Compound  Symmetry  System  Functional  Magnetic moment per atom [Bohr magnetons per atom]  expt.
tetragonal FePt$_{2}$Al  P4/mmm, No. 123  -  GGA-PBE  0.75  -
antiperovskite Co$_{3}$InN  -  +1% uniaxial strain along [111]  RPBE  0.60  -
hexagonal VSeTe  P$\bar{6}$m2, No. 187  -  rev-vdW-DF2  0.27  -
α-BFO  -  +2.25% biaxial strain in the (0001) plane  DFT-LDA  0.00  BiFeO3 (perovskite): saturation moment per atom 0.01 μB (in a saturating field, 5 K, weak ferromagnetism of canted antiferromagnet, epitaxial film, SQUID magnetometry)